Simulation summary

BeO (10-10) (P63mc) on top of Mg2NF (101) (I41/amd), fit 2 | r²SCAN+rVV10 | work of separation 0.957 J/m² | shortest distance across 1.68 Å | interface dipole 1.34 eV
Ti (10-10) (P63/mmc) on top of SrS (100) (Fm-3m) | r²SCAN+rVV10 (remark: this method failed a lab check: work of separation) | work of separation 1.22 J/m²
BaAg5 (0001) (P6/mmm) on top of BaF2 (111) (Fm-3m) | r²SCAN+rVV10 (remark: this method failed a lab check: work of separation) | work of separation 0.454 J/m²
P42/mnm ZnSb2O6(101) on P2/c InTaO4(010) | r²SCAN+rVV10 | work of separation 1.26 J/m² | shortest distance across 1.97 Å | interface dipole 0.312 eV
Fm-3m CaF2(110) on Pm-3m LaAlO3(110) | r²SCAN+rVV10 | work of separation 1.18 J/m² | shortest distance across 2.22 Å | interface dipole -1.47 eV
ZnS (111)B (F-43m) on top of ThS2 (001) (Pnma), fit 2 | r²SCAN+rVV10 | work of separation 1.13 J/m² | shortest distance across 2.25 Å | interface dipole 0.327 eV
TiN (100) (Fm-3m) on top of LiF (100) (Fm-3m), fit 2 | r²SCAN+rVV10 (remark: this method failed a lab check: work of separation) | work of separation 0.445 J/m²
Cu2CdGeSe4 (001) (I-42m) on top of Al2O3 (100) (C2/m) | r²SCAN+rVV10 | work of separation 0.391 J/m² | shortest distance across 2.33 Å | interface dipole 0.316 eV
P42/mnm RuO2(100) on Fm-3m Ni(110) | r²SCAN+rVV10 | work of separation 2.70 J/m² | shortest distance across 1.85 Å | contact potential 1.51 eV
PbBrF (001) (P4/nmm) on top of LaOBr (001) (P4/nmm) | r²SCAN+rVV10 | work of separation 0.443 J/m² | shortest distance across 3.41 Å | interface dipole 0.0212 eV
RbH (110) (Fm-3m) on top of InGa3N4 (010) (Cm) [wurtzite (11-20)] | r²SCAN+rVV10 | work of separation 1.25 J/m² | shortest distance across 1.62 Å | interface dipole -3.12 eV
AlGaAs2 (100) (P-4m2) [zincblende (110)] on top of ZnAl2Te4 (100) (I-4) | r²SCAN+rVV10 | work of separation 0.302 J/m² | shortest distance across 2.59 Å | interface dipole -0.126 eV
Fm-3m LiCl(100) on P-4m2 Si3Ge(110) [diamond structure (100)] | r²SCAN+rVV10 | work of separation 0.135 J/m² | shortest distance across 2.84 Å | interface dipole -0.723 eV
W(110) on Ga2O3(100) (β-gallia structure) | r²SCAN+rVV10 (remark: this method failed a lab check: a work of adhesion's change between two substrates) | work of separation 1.90 J/m² | work of adhesion (at most twice the metal's surface energy) 1.90 J/m² | contact angle 121 degrees
C2/c BiO2(11-1) on R-3m AgInO2(01-12) | r²SCAN+rVV10 | work of separation 1.02 J/m² | shortest distance across 2.15 Å | interface dipole 0.312 eV
ZnO (10-10) (P63mc) on top of ZrO2 (111) (Fm-3m) | r²SCAN+rVV10 | work of separation 1.33 J/m² | shortest distance across 1.95 Å | interface dipole -0.256 eV
BaTiO3 (11-20) (R3m) on top of LaTaO4 (100) (P21/c) | r²SCAN+rVV10 | work of separation 1.34 J/m² | shortest distance across 2.36 Å | interface dipole 0.272 eV
MgI2 (0001) (P-3m1) on top of Ga2Te5 (100) (I4/m) | r²SCAN+rVV10 | work of separation 0.162 J/m² | shortest distance across 3.93 Å | interface dipole -0.117 eV
Fm-3m Cu(111) on Pnma BiF3(010) | r²SCAN+rVV10 (remark: this method failed a lab check: work of separation) | work of separation 0.535 J/m²
NaI (100) (Fm-3m) on top of SrAu2O4 (112) (I41/a) | r²SCAN+rVV10 | work of separation 0.647 J/m² | shortest distance across 1.97 Å | interface dipole -1.27 eV
CaS (100) (Fm-3m) on top of RbTmS2 (0001) (R-3m) | r²SCAN+rVV10 | work of separation 0.153 J/m² | shortest distance across 3.62 Å | interface dipole 0.410 eV
Fm-3m HfC(100) on P63/mmc Lu(10-11) | r²SCAN+rVV10 | work of separation 3.01 J/m² | shortest distance across 2.35 Å | contact potential 0.811 eV
I41md TaAs(101) on P63mc AlN(10-10) | r²SCAN+rVV10 (remark: this method failed a lab check: work of separation) | work of separation 1.77 J/m²
Fm-3m MgO(100) on P4/nmm LaOF(100), fit 2 | r²SCAN+rVV10 | work of separation 0.820 J/m² | shortest distance across 2.13 Å | interface dipole 0.923 eV